DFT results

1. Ta3SBr6Cl (space group P3m1): r²SCAN+rVV10 volume 24.6 Å³/atom
2. orthorhombic Ga$_4$IrLa (space group Cmcm): r2SCAN volume 19.2 Å³/atom
3. tetragonal AlGaCu$_2$Ca (space group P4/nmm): r2SCAN volume 17.7 Å³/atom
4. tetragonal Ru$_3$W (space group I4/mmm): r2SCAN volume 14.1 Å³/atom
5. tetragonal AgMgBaSb$_2$ (space group I$\bar{4}$m2): r²SCAN+rVV10 volume 28.4 Å³/atom
6. orthorhombic ZnCu$_2$Sr (space group Pmmn): r2SCAN volume 20.6 Å³/atom
7. monoclinic Nb$_3$HfSc$_2$N$_6$ (space group C2/m): r2SCAN volume 11.0 Å³/atom
8. Mg5Au (space group P-62m): r2SCAN volume 19.9 Å³/atom